Computed values

Q: What does SG4 give for rhombohedral YCd2SbO6 [R3, No. 146]?
A: The calculated band-gap energy is 1.83 eV.

Task: estimate the PBEsol result for C15 Laves phase TaV2 (ε_[110] = -1%, uniaxial).
Answer: average DOS within approximately ±0.2 eV of the Fermi level 1.474 states/eV per atom, strain energy per atom 0.335 meV per atom and longitudinal stress in uniaxial tension (+) or compression (−) -0.997 GPa

Task: estimate the r²SCAN result for trigonal Ga2Al4N5P [P3m1, No. 156].
Answer: enthalpy of formation -1.00 eV/atom

Task: estimate the r2SCAN+rVV10 result for tetragonal WCo2Ni [P4/mmm, No. 123].
Answer: V/N 11.3 Å³ per atom

Task: estimate the PBEsol result for tetragonal Zr2Nb2Cu [I4/mmm, No. 139].
Answer: min. optical phonon freq. at Γ (imag. as negative) 86.68 cm-1, phonon contribution to the basal-plane electrical resistivity at 300 K 31.70 μΩ cm, phonon-limited resistivity along the c axis at 300 K 76.78 μΩ cm, λ_ep 0.798 and electronic mean free path at T = 300 K 2.526 nm

Task: estimate the PBEsol result for CsBrF2 [R-3m].
Answer: V/N 23.1 Å³ per atom

Task: estimate the LDA result for matlockite-type BaFCl [P4/nmm, No. 129].
Answer: calculated band-gap energy 5.15 eV

Task: estimate the r2SCAN-L result for trigonal HfTiSe2Te2 [P3m1, No. 156].
Answer: average DOS within approximately ±0.2 eV of the Fermi level 0.288 states/eV per atom

Task: estimate the PET-OMAD-S (machine-learned potential) result for tetragonal LaAuAl5 [P4/mmm, No. 123].
Answer: bulk modulus B 82 GPa

Q: What does HSE06 give for cubic PbCl3 [Fm-3m, No. 225]?
A: The V/N is 38.9 Å³ per atom.

Q: What does PET-OMAD-S (machine-learned potential) give for tetragonal CuTl3Sb2Te2 [P-4m2, No. 115]?
A: The min. optical phonon freq. at Γ (imag. as negative) is 22.62 cm-1.

Q: What does LDA+SOC give for trigonal CsScSe2 [P-3m1, No. 164]?
A: The electron band mass is 0.58 m_0.

Task: estimate the WC result for hexagonal TiAuZn [P63/mmc, No. 194].
Answer: average DOS within approximately ±0.2 eV of the Fermi level 0.607 states/eV per atom

Task: estimate the PET-OMAD-S (machine-learned potential) result for ZnSnSSe [P2/m].
Answer: bulk modulus B 66 GPa

Task: estimate the PBEsol result for monoclinic Hg2ZnSeTe2 [Cm, No. 8] (remark: without LO-TO splitting).
Answer: highest phonon wavenumber at q = 0 (without LO–TO splitting) 207 cm-1

Task: estimate the PBEsol+D3(BJ) result for monoclinic CsRbLi4I6 [C2/m, No. 12].
Answer: V/N 33.1 Å³ per atom